Calculated properties

[GW (G0W0@r2SCAN)] AsS [P-3m1] (remark: doubtful): calculated band gap = 0.42 eV; vs experimental value: AsS (α-realgar, P21/c): band gap = 2.4 eV
[HISS+SOC] Pd6AuLi [P4/mmm]: density of states within about 0.2 eV of the Fermi level = 0.664 states/eV per atom
[WC] CuAl2-type iron digermanide, under uniaxial strain of +1.5% in the [001] direction, other dimensions fixed: magnetic moment = 0.40 μB per atom
[MACE-MPA-0 (machine-learned potential)] CaAg6Sb2 (calcium silver antimonide) [#123]: bulk modulus = 56 GPa